DFT results

ordered ZnGeAs₁.₅P₀.₅ (space group C2); r2SCAN + spin-orbit coupling; valence split off energy 0.25 eV; valence spin splitting 3 meV; valence spin splitting coefficient α 0.32 eV Å; conduction spin splitting 1 meV; conduction spin splitting coefficient α 0.24 eV Å